Formula & Case & Functional & Remark & Monolayer thickness (from the uncoated surface's top atom to the molecules', not counting H) [Å] \\
\hline
uncoated AlN(101̄0) substrate & ordered monolayer of the phosphonic acid C6H6F9O3P (R-PO(OH)2 → RPO3H* + H*, R = 1H,1H,2H,2H-perfluorohexyl, H* on a surface anion), packing density 2.59 molecules/nm², 2 per supercell & rev-vdW-DF2 & this kind of calculation missed its lab check; protons moved, so the layer isn't quite the equation's product & 8.1 \\